DFT results

At the r2SCAN level, Sc6CuSb2 [P-62m] shows a minimum Sc–Cu interatomic distance of 2.69 Å and a minimum Sc–Sb interatomic distance of 2.99 Å.